Simulation summary

crystal & space group & system & theory & electron work function [eV] \\
\hline
Ga$_{2}$AgAu$_{2}$Sc (11$\bar{2}$0) & P$\bar{3}$m1, No. 164 & 4.4-Å-thick slab & HSE06 & 4.34 \\
AlCu$_{6}$Co (11$\bar{2}$0) & R$\bar{3}$m, No. 166 & 4.0-Å-thick slab & PBEsol & 4.75 \\